amorphous InGaZnO4 quenched at 270 K/ps, Zn atom (bonded to 4 O at 1.91 to 2.09 Å), defect-free, quenched sample 5
functional: HSE06 on r2SCAN geometries
remark: such values missed their lab check; a learned potential made the glass
quadrupole coupling C_Q of ⁶⁷Zn: 25.0 MHz

amorphous In-Ga-Zn oxide (In:Ga:Zn = 1:1:4), Zn atom (bonded to 4 O; to 3 O without the defect; 3.88 Å from the defect) at an O vacancy holding one H (charge +1; as H on metal; the missing O was bonded to 4 Zn; nearest metals Zn at 2.0 Å, Zn at 2.0 Å, Zn at 2.0 Å, Zn at 3.0 Å and Zn at 3.4 Å)
functional: HSE06 on r2SCAN geometries
remark: such values missed their lab check; a learned potential made the glass
quadrupole coupling C_Q of ⁶⁷Zn: 34.9 MHz

a-In–Ga–Zn–O with cation ratio In:Ga:Zn = 3:1:2, Zn atom (bonded to 4 O; 3.23 Å from the defect) at an O vacancy holding one H (charge -1; as H on metal; the missing O was bonded to 3 In and 1 Zn; nearest metals Zn at 1.7 Å, In at 2.1 Å, In at 2.4 Å, In at 2.5 Å and In at 3.5 Å)
functional: HSE06 on r2SCAN geometries
remark: such values missed their lab check; a learned potential made the glass; it may ionize in a larger cell; metals trap two of the electrons, and in HSE06 such forms are almost never as stable as charge +1
quadrupole coupling C_Q of ⁶⁷Zn: 27.4 MHz

indium zinc oxide (amorphous, 1 In per 3 Zn), Zn atom (bonded to 4 O and 1 H; to 5 O without the defect; 1.92 Å from the defect) at interstitial H (charge -1; as H on metal; nearest metals Zn at 1.6 Å, Zn at 1.9 Å, In at 2.7 Å, Zn at 2.9 Å and Zn at 2.9 Å)
functional: HSE06 on r2SCAN geometries
remark: such values missed their lab check; a learned potential made the glass; usually not the lowest form at this charge; includes a lasting rearrangement of the glass
quadrupole coupling C_Q of ⁶⁷Zn: 17.9 MHz